Simulation summary

| crystal | symmetry | case | method | remark | result |
|---|---|---|---|---|---|
| Bi2O2Te | I4/mmm | S atom occupying a Te lattice site (S_{Te}), site fraction 1/5 | hybrid DFT (HSE06) | doubtful: it includes the strain energy of another functional's geometry | energy of substitution -0.16 eV |
| Ag4Cu | Cmcm | (001) slab, film 6.0 angstroms in thickness | DFT (PBEsol) | doubtful: the k-mesh, or the interpolation on it, may be too coarse | density of states within about 0.2 eV of the Fermi energy 0.358 states/eV per atom |
| Ru2Cu7Al3 | P3m1 | - | DFT (PBEsol) | - | density of states within about 0.4 eV of the Fermi energy 0.489 states/eV per atom |
| LaPd2GeSb | P4/nmm | (110) surface, 4.5 Å film | HSE12 | - | density of states within about 0.2 eV of the Fermi energy 0.441 states/eV per atom |
| ZrAuGa | P-6m2 | (11-20) slab, film 6.5 angstroms in thickness | optB88-vdW | - | workfunction 4.64 eV |
| θ-Al2Cu | I4/mcm | - | LAK | - | density of states within about 0.4 eV of the Fermi energy 0.326 states/eV per atom |
| SrLa2Ag | P4mm | Na atom occupying a Sr lattice site (Na_{Sr}), site fraction 1/8 | BEEF-vdW | - | density of states within about 0.4 eV of the Fermi energy 1.274 states/eV per atom |
| Ba3Cu2Fe2O5Se2 | Fmmm | Zn atom occupying a Cu lattice site (Zn_{Cu}), site fraction 1/4 | DFT (r2SCAN) | not the ground state | lattice constant a 5.748 Å; lattice parameter b 5.720 Å; cell parameter along the c axis 29.03 Å; mean distance between the dopant and its 4 nearest neighbours 2.497 Å; ΔV/V (per-atom volumes) 2.255 % |
| SnSi3S6 | R3 | - | DFT-LDA | - | formation enthalpy -0.61 eV/atom |
| ordered BiSbSe0.5Te2.5 | C2/m | neutral Sb vacancy defect (v_{Sb}), 40 atoms per supercell | EV93 | - | computed maximum gap around the Fermi energy 0.439 eV; computed energy of the lowest unoccupied state relative to the highest occupied state 0.000 eV |
| CoTeO3 | Pnma | - | MACE-MPA-0 (machine-learned potential) | not the ground state | bulk modulus 93 GPa |
| In2Sn5 | Immm | (010) slab, film 11.2 angstroms in thickness | HSE12 | doubtful | density of states within about 0.2 eV of the Fermi energy 0.375 states/eV per atom |
| Sr2ScO3Cl | P4/nmm | (100) slab, film 10.2 angstroms in thickness | hybrid DFT (HSE06) | - | E_vac − E_VBM 5.26 eV |
| In2Ga3AlN6 | R3 | - | SOGGA11-X | - | computed maximum gap around the Fermi energy 4.362 eV; computed energy of the lowest unoccupied state relative to the highest occupied state 4.362 eV |
| CrTi3C2N2 | P4mm | - | DFT (r2SCAN) | - | density of states within about 0.4 eV of the Fermi energy 0.225 states/eV per atom; largest single-site spin moment (m_max) 2.467 μB |
| InGa4Al | C2/m | (100) slab, film 13.5 angstroms in thickness | WC | doubtful | density of states within about 0.2 eV of the Fermi energy 0.369 states/eV per atom |